Calculated properties

- [La(C₂H₄NO₂)(OH)(H₂O)₇]⁺(aq), tricapped trigonal prismatic, singlet, ligand bound by 1 carboxyl O; ligand, in any protonation state: glycinate: B3LYP-D4/C-PCM with no outer waters bond length from La to the ligand's carboxyl O 2.554 Å, bond length from La to hydroxide 2.539 Å, shortest bond length from La to water 2.607 Å, longest bond length from La to water 2.815 Å